Simulation summary

Task: estimate the HSE06 result for a neutral missing tin atom (v_{Sn}) in Cd4GeO8Sn [F-43m, No. 216] (56 atoms/cell).
Answer: calculated HOMO-LUMO gap 1.047 eV, net μ_spin per cell 4 μ_B and largest on-site spin moment 0.819 μ_B

Q: What does r2SCAN give for a nickel dopant on an indium site (Ni_{In}) in zinc-blende indium mononitride (6.25% Ni substitution)?
A: The calculated HOMO-LUMO gap is 0.000 eV.

Task: estimate the PBEsol result for Cs4Au3Ag [Pmm2].
Answer: calculated HOMO-LUMO gap 0.000 eV

Task: estimate the HSE06 result for O7Si2V2 [C2/m, No. 12].
Answer: calculated HOMO-LUMO gap 2.808 eV and largest on-site spin moment 1.693 μ_B

Q: What does DD-r²SCANH give for a copper dopant on a manganese site (Cu_{Mn}) in GeMnNa2O4 [Pc, No. 7] (on 1 of 4 sublattice sites)?
A: The calculated HOMO-LUMO gap is 4.559 eV, the net μ_spin per cell is 16 μ_B and the largest on-site spin moment is 4.293 μ_B.

Q: What does PBEsol give for Fe6Nb6SO23 [P1] (remark: not the ground state)?
A: The calculated HOMO-LUMO gap is 0.023 eV.

Q: What does r²SCAN+rVV10 give for As substituting for S (site 3 of 3) in ZrPtS3Te [P3m1] (16.7% As)?
A: The calculated HOMO-LUMO gap is 0.000 eV.

Q: What does vdW-DF-C09 give for Na substituting for Ca (site 2 of 2) in Ca2ScAgTe4 [P2/m] (1 in 8)?
A: The calculated HOMO-LUMO gap is 0.000 eV.